First-principles data

| formula | symmetry | case | theory | remark | result |
|---|---|---|---|---|---|
| adlayer of (CH3)3CN on the Al-terminated (110) surface of Al3Ta | - | periodic surface cell of 1.4 square nanometres | rev-vdW-DF2 | - | work function Φ at 0.7 nm⁻² 3.72 eV; mean Bader charge per adsorbate at 0.7 per nm² -1.56 e; work function Φ at 1.4 nm⁻² 3.47 eV; mean Bader charge per adsorbate at 1.4 per nm² -1.56 e; work function Φ at 2.2 nm⁻² 3.23 eV; mean Bader charge per adsorbate at 2.2 per nm² -1.56 e |
| coherent epitaxial Ti film on Zr(0001) | - | film thickness of 2 monolayers | r2SCAN+rVV10 | the slab's magnetism may be an artefact | work function (WF) 3.78 eV; d_min(first layer–Zr_sub) 3.04 Å; unsigned Hirshfeld spin moment per atom in the outermost layer 1.43 Bohr magnetons; d-band center of the top layer relative to the Fermi level 1.12 eV |
| coherent epitaxial Ag film on Zr(0001) | - | film thickness of 3 monolayers | r2SCAN+rVV10 | the slab's magnetism may be an artefact | work function (WF) 4.40 eV; d_min(first layer–Zr_sub) 2.99 Å; unsigned Hirshfeld spin moment per atom in the outermost layer 0.00 Bohr magnetons; d-band center of the top layer relative to the Fermi level -4.09 eV |
| coherent epitaxial Zr film on Ta(100) | - | film thickness of 2 monolayers | r2SCAN+rVV10 | - | work function (WF) 3.97 eV; d_min(first layer–Ta_sub) 3.02 Å; Bader atomic charge averaged over the first layer 0.63 e; unsigned Hirshfeld spin moment per atom in the outermost layer 0.58 Bohr magnetons; d-band center of the top layer relative to the Fermi level 1.48 eV |
| bare Pt(111) | - | inhibitor layer of butanethiol (bound by BuSH → C4H9S* + ½ H2), 1.67 nm² cell, 0.6 molecules per nm² | r2SCAN+rVV10 | - | E_vac − EF 5.21 eV |
| NH2 overlayer on CoSi2(110) with both Co and Si exposed | - | periodic surface cell of 1.21 square nanometres | rev-vdW-DF2 | the surface itself rearranges; at best metastable in rev-vdW-DF2; a forced packing, past saturation | work function Φ at 14.8 nm⁻² 2.46 eV; mean Bader charge per adsorbate at 14.8 per nm² -0.71 e |
| adlayer of Cp on Si-terminated TiSi(210) (axes b < c < a) | - | periodic surface cell of 0.97 square nanometres | rev-vdW-DF2 | the surface itself rearranges | work function Φ at 2.1 nm⁻² 4.04 eV; mean Bader charge per adsorbate at 2.1 per nm² -0.49 e; work function Φ at 3.1 nm⁻² 3.95 eV; mean Bader charge per adsorbate at 3.1 per nm² -0.52 e; work function Φ at 4.1 nm⁻² 4.46 eV; mean Bader charge per adsorbate at 4.1 per nm² -0.51 e |
| NH overlayer on HfN(100) with both Hf and N exposed | - | periodic surface cell of 1.03 square nanometres | rev-vdW-DF2 | the program warned about an electronic state | work function Φ at 1.0 nm⁻² 3.33 eV; mean Bader charge per adsorbate at 1.0 per nm² -1.04 e |
| NiAl(110) surface carrying 4.3 adsorbed oxygen atoms per nm², with no adsorbates beforehand | - | in-plane supercell area: 0.92 nm2 | RPBE//r2SCAN+rVV10 | r2SCAN+rVV10 missed its lab check on level shifts | φ 4.87 eV; Φ(modified) − Φ(unmodified) 0.25 eV |
| NiSi | Pnma | free-standing 0.84 nm thick (001) film, 12 atomic layers, both faces Si-terminated and cut 0.59 Å above the next Ni layer, with 5.9 Cl atoms/nm² adsorbed in an ordered layer on the top face | RPBE on rescaled r2SCAN geometries | this method missed its lab check on elements' work functions | mean work function φ (upper and lower surfaces) 4.77 eV |
| coherent epitaxial V film on Mo(100) | - | 1 monolayer | r2SCAN+rVV10 | the slab's magnetism may be an artefact | work function (WF) 3.57 eV; d_min(first layer–Mo_sub) 2.63 Å; Bader atomic charge averaged over the first layer 0.45 e; unsigned Hirshfeld spin moment per atom in the outermost layer 2.02 Bohr magnetons; d-band center of the top layer relative to the Fermi level 0.89 eV |
| an adlayer of NH3 on Al/Ir-terminated IrAl(110) | - | 1.02 nm² cell | rev-vdW-DF2 | - | work function Φ at 1.0 nm⁻² 4.24 eV; mean Bader charge per adsorbate at 1.0 per nm² -0.04 e; work function Φ at 2.0 nm⁻² 3.52 eV; mean Bader charge per adsorbate at 2.0 per nm² 0.04 e; work function Φ at 2.9 nm⁻² 3.05 eV; mean Bader charge per adsorbate at 2.9 per nm² 0.04 e |
| Si/Ti-terminated (131) surface of C54-type TiSi2 with an adsorbed CH3O layer (lattice constants a < b < c) | - | periodic surface cell of 1.11 square nanometres | rev-vdW-DF2 | the surface itself rearranges | work function Φ at 8.1 nm⁻² 3.03 eV; mean Bader charge per adsorbate at 8.1 per nm² -0.70 e |
| W | Im-3m | free-standing 0.46 nm thick (111) film, 5 atomic layers | PBEsol on rescaled r2SCAN geometries | this method missed its lab check on elements' work functions | WF 4.07 eV |
| coherent epitaxial Zn film on Ir(100) | - | 1 monolayer | r2SCAN+rVV10 | - | work function (WF) 4.20 eV; d_min(first layer–Ir_sub) 2.62 Å; Bader atomic charge averaged over the first layer 0.30 e; unsigned Hirshfeld spin moment per atom in the outermost layer 0.00 Bohr magnetons |
| adlayer of CH3O on the Si-terminated (110) surface of Mo3Si | - | periodic surface cell of 1.35 square nanometres | rev-vdW-DF2 | the surface itself rearranges; at best metastable in rev-vdW-DF2; may be far too high, as forms that rebuild the surface were set aside | work function Φ at 13.3 nm⁻² 2.51 eV; mean Bader charge per adsorbate at 13.3 per nm² -0.80 e; work function Φ at 14.0 nm⁻² 2.39 eV; mean Bader charge per adsorbate at 14.0 per nm² -0.80 e |